{"compound": "HfCo4Ge6", "space_group": "#121", "system": "+1% uniaxial strain along [110]", "method": "LDA", "electronic density of states near the Fermi level (within about 0.4 eV) [states/eV per atom]": 0.521}
{"compound": "Pb9SnBi2", "space_group": "#123", "system": "on the lattice of In9SnBi2", "method": "r2SCAN", "remark": "doubtful: the k-mesh, or the interpolation on it, may be too coarse", "electronic density of states near the Fermi level (within about 0.4 eV) [states/eV per atom]": 0.439}
{"compound": "Ba6NiMn", "space_group": "P-31c", "method": "r2SCAN", "remark": "not the ground state", "electronic density of states near the Fermi level (within about 0.4 eV) [states/eV per atom]": 1.008, "near-EF spin polarization [%]": -21.02, "G_VRH [GPa]": 6.07, "VRH Young's modulus [GPa]": 15.30, "c11 [GPa]": 19.86, "c12 [GPa]": 6.43}
{"compound": "In5GaN3As3", "space_group": "#156", "system": "at 10 GPa", "method": "r2SCAN", "electronic density of states near the Fermi level (within about 0.4 eV) [states/eV per atom]": 0.253}
{"compound": "Sr3Fe2CuO8", "space_group": "#47", "method": "r2SCAN", "electronic density of states near the Fermi level (within about 0.4 eV) [states/eV per atom]": 0.167, "near-EF spin polarization [%]": 3.25, "largest single-site spin moment (m_max) [Bohr magnetons]": 3.435}
{"compound": "La4Zn4InSn3", "space_group": "#6", "method": "PBEsol", "electronic density of states near the Fermi level (within about 0.4 eV) [states/eV per atom]": 0.627}
{"compound": "ZrNbC2", "space_group": "P-3m1", "lab value": "Zr0.5Nb0.5C (alloy, Fm-3m): Young's modulus 451 GPa (before irradiation)", "method": "HSE06", "electronic density of states near the Fermi level (within about 0.4 eV) [states/eV per atom]": 0.211, "G_VRH [GPa]": 214.8, "VRH Young's modulus [GPa]": 513.9, "c11 [GPa]": 560.9, "c12 [GPa]": 128.8, "c13 [GPa]": 154.9}
{"compound": "Ti8Fe6IrPt", "space_group": "#139", "system": "-3% biaxial strain in the (110) plane, other dimensions held", "method": "r2SCAN", "electronic density of states near the Fermi level (within about 0.4 eV) [states/eV per atom]": 0.705, "average in-plane stress (tensile positive) [GPa]": -16.83}
{"compound": "Si5S6", "space_group": "#12", "system": "-1.6% uniaxial strain along [100]", "method": "PBEsol", "electronic density of states near the Fermi level (within about 0.4 eV) [states/eV per atom]": 0.281, "total energy per atom referenced to zero strain [meV/atom]": 1.500, "tension-positive uniaxial stress [GPa]": -1.659}
{"compound": "MoPt2Al4", "space_group": "#166", "system": "on the lattice of CrPt2Al4", "method": "vdW-DF2", "electronic density of states near the Fermi level (within about 0.4 eV) [states/eV per atom]": 0.634}
{"compound": "Zr3In2S6", "space_group": "C2/m", "method": "AM05", "electronic density of states near the Fermi level (within about 0.4 eV) [states/eV per atom]": 0.401}
{"compound": "Sc4Te3Se", "space_group": "Cmmm", "method": "PBEsol", "electronic density of states near the Fermi level (within about 0.4 eV) [states/eV per atom]": 0.611}